Task: estimate the PBE result for CoScGe2 [Immm].
Answer: formation energy from the elements -0.57 eV atom⁻¹

Q: What does PBE give for AgCuO2 [C2/m]?
A: The formation energy from the elements is -0.34 eV atom⁻¹.

Task: estimate the r²SCAN result for Be4Co5P [R-3m].
Answer: formation energy from the elements -0.34 eV atom⁻¹

Task: estimate the PBE result for AlGaLi2S4 [Pc].
Answer: formation energy from the elements -1.17 eV atom⁻¹